Computed values

crystal, space group, method, magnetic moment [μB per atom], experimental value
hcp Fe, P63/mmc, DFT-r2SCAN, 2.77, "Fe (phase not stated): saturation moment per atom 2.2 μB (300 K, bulk value)"